Calculated properties

Calculations on cubic perovskite SrVO3 with r2SCAN+U yield a density ρ of 5.45 g/cc, a ΔE vs. competing phases of 11 meV/atom and a Fermi-level density of states of 0.27 per eV per atom.

In the lab, Tl2SnAs2S6 (P-3) shows a density of 5.24 g/cm³ (erniggliite, X-ray density). With r2SCAN+rVV10, we obtain for Tl2SnAs2S6 (P-3, trigonal) a density ρ of 5.22 g/cc, a ΔE vs. competing phases of -17 meV/atom and an E_coh of 3.37 eV per atom.

With r2SCAN, we obtain for Zr8B3 (I4/mmm, tetragonal) an E_f of -0.2 eV per atom.

Calculations on CsNbF6 (R-3, rhombohedral) with r2SCAN yield a magnetization M of 0.0 μB per atom.

With r2SCAN, we obtain for V6CoRh (Pm-3) a calculated VBM–CBM gap of 0.0 eV.

With r2SCAN, we obtain for V3BC (Cmcm) a bulk modulus B of 270 GPa.

With r2SCAN, we obtain for Fe4NiZnB4 (Pmm2, orthorhombic) a density ρ of 7.30 g/cc, a ΔE vs. competing phases of 59 meV/atom, an E_coh of 5.16 eV per atom and a Fermi-level density of states of 0.42 per eV per atom.

Calculations on K2Pd3F12 (P-1) with r2SCAN yield a magnetization M of 0.0 μB per atom.

With r2SCAN, we obtain for MnTcO4 (Pnc2, orthorhombic) a maximum local moment m_max of 2.42 μ_B, a Js of 0.00 T and an energy by which FM order is favored over the best competing order of -94 meV per magnetic atom.

Calculations on TiTa3C4 (Pm-3m, cubic) with r2SCAN yield a bulk modulus B of 323 GPa.

Calculations on LiCoSCl (I212121, orthorhombic) with r2SCAN yield a maximum local moment m_max of 2.32 μ_B, a Js of 0.00 T and an energy by which FM order is favored over the best competing order of -53.7 meV per magnetic atom.

Calculations on Cs2TeOF4 (Cmcm, orthorhombic) with r2SCAN yield a calculated Eg^dir of 5.72 eV.

With PBE0, we obtain for TlFeF6 (R-3) a magnetization M of 0.0 μB per atom.

With PBE, we obtain for Ce2SbP (R-3m, rhombohedral) a magnetization M of 0.4 μB per atom.

With r2SCAN+U, we obtain for VO(AsO4) (P4/n) an E_f of -1.8 eV per atom.

Calculations on CoAsTe (Pmn21, orthorhombic) with r2SCAN+rVV10 yield a density ρ of 7.95 g/cc, a ΔE vs. competing phases of 18 meV/atom, an E_coh of 3.76 eV per atom and a Fermi-level density of states of 0.16 per eV per atom.